## ZnInGaTe4 (C2), biaxial ε∥ = +1.5%, (001) plane
r²SCAN results
maximum distance from In to its first-shell neighbors: 2.828 Å
lattice strain perpendicular to the (001) planes: -0.582 %

## InAl2N3 (Cc), -2.25% biaxial strain in the (001) plane
GGA-PBEsol results
maximum distance from In to its first-shell neighbors: 2.138 Å
lattice strain perpendicular to the (001) planes: 1.449 %